Simulation summary

crystal & symmetry & case & functional & remark & result \\
\hline
La2Ir5Ni5 & Pmmm & Ag substituting for Ir (next to 4 Ir and 4 Ni), 20% Ag & DFT-HSE06 & - & DOS near E$_{F}$ (about ±0.4 eV) 0.619 states/eV per atom \\
orthorhombic Ru$_{2}$PtCuAl$_{2}$ & Cmmm & - & DFT-PBEsol & - & DOS near E$_{F}$ (about ±0.4 eV) 0.807 states/eV per atom \\
Ag2ClBr & Fmm2 & (100) surface, 11.2 Å film & DFT-HSE06 & - & surface energy γ 0.08 J/m2 \\
Cs2Na3LiAs2 & Pm & Pb substituting for Na (next to 3 As, 1 Li and 2 Na), 1 in 12 & DFT-PBEsol & doubtful: the moment doesn't fit the electron count, so bands are partly filled on this k-mesh & net spin magnetic moment per cell 0.750 μ_B; largest on-site spin moment 0.111 μ_B \\
monoclinic Sr$_{2}$N$_{2}$I & C2/c & O dopant on a N site ($\mathrm{O_{N}}$), 1 in 12 & DFT-r2SCAN & - & DOS near E$_{F}$ (about ±0.4 eV) 0.366 states/eV per atom \\
orthorhombic Zr$_{2}$Co$_{2}$Al & Immm & - & HISS & - & calculated E$_{g}$ 0.00 eV \\
tetragonal Sr$_{4}$IrAu(101) surface & P4/mmm & 16.9 Å film & optPBE-vdW & - & workfunction 2.85 eV \\
L12 Fe$_{3}$Pt & Pm$\bar{3}$m & Au dopant on a Pt site ($\mathrm{Au_{Pt}}$), 1 in 8 & PBEsol+DMFT & - & largest long-lived d-shell local moment in the paramagnetic state 2.296 μ_B; highest instantaneous on-site magnetic moment of the d electrons 2.650 μ_B \\
Bi$_{5}$SbS$_{3}$Te$_{6}$ & - & 2D form & HSE03 & doubtful & VBM depth below vacuum 5.46 eV \\
hexagonal Zr$_{2}$CoGa$_{3}$ & P6$_{3}$/mmc & - & DFT-r2SCAN & - & formation enthalpy -0.52 eV atom⁻¹ \\
orthorhombic In$_{3}$Ga$_{2}$P$_{2}$As$_{3}$ & Imm2 & B dopant on a Ga site ($\mathrm{B_{Ga}}$) (next to 4 As), 1 in 6 & DFT-HSE06 & - & calculated widest band gap in the vicinity of the Fermi level 0.964 eV; calculated energy gap between occupied and unoccupied states 0.964 eV \\
silicon-III & - & substitutional Co impurity ($\mathrm{Co_{Si}}$), 1 in 64 & DFT-r2SCAN & - & calculated energy gap between occupied and unoccupied states 0.000 eV \\
tetragonal Ca$_{2}$Pt$_{3}$InGa$_{4}$ & P$\bar{4}$m2 & neutral Pt vacancy ($\mathrm{V_{Pt}}$) (8-fold site), 30-atom cell & DFT-r2SCAN & - & DOS near E$_{F}$ (about ±0.4 eV) 0.433 states/eV per atom \\
ScNbGe & - & (001)-oriented slab, about 7 Å thick (on the ordered crystal's own axes), with Sb for the outermost Sc & BEEF-vdW & doubtful & DOS near E$_{F}$ (about ±0.2 eV) 0.480 states/eV per atom \\
hexagonal Y$_{2}$PtSi$_{3}$ & P6/mmm & Au dopant on a Pt site ($\mathrm{Au_{Pt}}$), 1 in 4 & DFT (LDA) & - & DOS near E$_{F}$ (about ±0.4 eV) 0.337 states/eV per atom \\
trigonal In$_{2}$Al$_{4}$N$_{5}$As & P3m1 & neutral Al interstitial ($\mathrm{Al_{i}}$), 48-atom cell, from the pure elements & BEEF-vdW & doubtful: it includes the strain energy of another functional's geometry & formation enthalpy 3.44 eV \\
NbGeAs & P4/nmm & - & r²SCAN+D3(BJ) & - & mean atomic volume 16.7 Å³ per atom \\
monoclinic Bi$_{3}$AsS$_{3}$(010) surface & P2$_{1}$/m & 4.1 Å film & HISS & - & EA 4.17 eV \\
orthorhombic NiSbO$_{2}$(110) surface & C222$_{1}$ & 8.8 Å film & DFT-HSE06 & - & VBM depth below vacuum 4.14 eV \\
Y2RuCo & P4/mmm & Ni substituting for Co, 1 in 8 & DFT-PBEsol & - & ΔE$_{sub}$ -0.67 eV \\
orthorhombic Mg$_{3}$Hf$_{2}$TiPd$_{6}$ & Cmmm & - & DFT-r2SCAN & - & calculated E$_{g}$ 0.00 eV \\
tetragonal NbPd$_{12}$Sn$_{3}$ & P4/mmm & neutral Pd vacancy ($\mathrm{V_{Pd}}$) (site 4 of 5), 32-atom cell & DFT-PBEsol & - & DOS near E$_{F}$ (about ±0.4 eV) 0.395 states/eV per atom \\
hexagonal Nb$_{4}$VN$_{5}$ & P$\bar{6}$m2 & neutral vanadium vacancy ($\mathrm{Vac_{V}}$), 40-atom cell, from the pure elements & vdW-DF2 & doubtful: it includes the strain energy of another functional's geometry & formation enthalpy 2.98 eV \\
monoclinic InGa$_{3}$AsSb$_{3}$ & Pm & - & DFT-r2SCAN & - & length of lattice vector a 7.114 angstrom; lattice parameter b 4.314 angstrom; unit cell dimension c 7.509 angstrom \\
tetragonal MnFe$_{2}$CoNi$_{2}$ & P4mm & - & PET-OMat-S (machine-learned potential) & without LO-TO splitting & highest-frequency Γ mode without LO–TO splitting 278 cm^-1 \\
Na3Sr3Sb2Bi & P-62m & (10-10) surface, 14.2 Å film & DFT-r2SCAN & - & VBM depth below vacuum 2.89 eV \\
orthorhombic TiCo$_{2}$Ga$_{3}$ & Cmcm & - & MACE-MPA-0 (machine-learned potential) & - & formation enthalpy -0.31 eV atom⁻¹ \\
SrCu2O3 & Cmmm & F substituting for O (3-fold site), 1 in 18 & AM05 & doubtful: it includes the strain energy of another functional's geometry & ΔE$_{sub}$ -1.13 eV \\
Nb5VCr2 & C2 & - & DFT-r2SCAN & - & v$_{L}$ (polycrystal) 5.508 km/s; polycrystalline shear wave velocity 2.296 km/s; elastic-constant Debye temperature T$_{D}$ 307.9 K \\
Eu2BiSb2 & Immm & - & DFT-r2SCAN & - & magnetic moment per atom 2.72 Bohr magnetons per atom \\
tetragonal YCu$_{2}$Si$_{2}$(100) surface & I4/mmm & 3.9 Å film & DFT-HSE06 & doubtful: it includes the strain energy of another functional's geometry & surface energy γ 1.68 J/m2 \\
monoclinic potassium fluorozirconate & C2/c & - & DFT-HSE06 & - & calculated widest band gap in the vicinity of the Fermi level 8.082 eV; calculated energy gap between occupied and unoccupied states 8.082 eV \\